Computed values

Zn2In3MnS8 (R-3m) was studied in PET-OMat-S (machine-learned potential), where its cell volume per atom equals 21.2 Å³/atom. Ag5Zr(110) (C2/m, monoclinic) (thickness t = 11.0 Å) was studied in r2SCAN, where its average DOS within approximately ±0.2 eV of the Fermi level equals 0.483 states/eV per atom. The (001) surface of WPt8 (I4/mmm) (3.9 Å film) was studied in optPBE-vdW (remark: doubtful: it includes the strain energy of another functional's geometry), where its surface energy equals 2.01 J m-2. A neutral Mg-on-Zn antisite (next to 1 Se and 3 Te) in MgZn3SeTe3 (Cm) (32-atom cell, from the pure elements) was studied in BLYP (remark: doubtful: it includes the strain energy of another functional's geometry), where its defect formation enthalpy ΔH_f equals -0.90 eV.